TiVSi₄ (F222), at 3 GPa; DFT-PBE; density of states within about 0.2 eV of the Fermi energy: 0.331 states/eV per atom
open-framework Si (Si24) (Cmcm); DFT-PBE (remark: doubtful); modulus of rigidity (Hill average): 49.43 GPa; Hill Young's modulus EH: 122.2 GPa; Poisson's ratio from the Hill-averaged bulk and shear moduli: 0.236; empirically estimated Vickers hardness: 7.464 GPa; longitudinal acoustic velocity (polycrystalline average): 8.202 km s⁻¹; speed of sound (shear waves, polycrystal): 4.823 km s⁻¹; vs experiment: Si (Fd-3m): shear modulus 66.2 GPa, microindentation hardness 1150 kgf/mm², longitudinal speed of sound 9 km/s (anisotropic), transverse speed of sound 5.34 km/s; Si (amorphous): Poisson's ratio 0.22 (298 K); Si (phase not stated): Young's modulus 165 GPa (melt-infiltrated phase in composite matrix, nanoindentation)